DFT results

rhombohedral LiInTi<sub>2</sub>O<sub>6</sub> (lithium indium titanium oxide) (R3, no. 146), neutral Ti vacancy defect (Vac<sub>Ti</sub>) (site 1 of 2), periodic cell with 40 atoms
functional: DFT (PBEsol)
total magnetic moment per cell: 4 μ_B
largest atomic spin magnetic moment: 0.566 μ_B

rhombohedral intermetallic CoAgAl<sub>4</sub>(11-20) slab (R-3m, no. 166), thickness t = 6.2 Å
functional: DFT (r2SCAN)
remark: doubtful: it includes the strain energy of another functional's geometry
surface formation energy: 1.4 J m-2